Calculated properties

| formula | system | method | remark | position of the (+1/-1) defect level below the bottom of the conduction band (energetically most favourable site for each charge, hydride centres only at -1) [eV] | Ec − E(+1/-1), lowest-energy site for each charge state [eV] |
|---|---|---|---|---|---|
| interstitial H in amorphous InGaZnO4 (cooled at 3 K/ps) | 168-atom sample no. 2 | DFT (r2SCAN) | a learned potential made the glass; not checked against measurements; the RPA puts such levels lower in energy | -1.12 | -0.91 |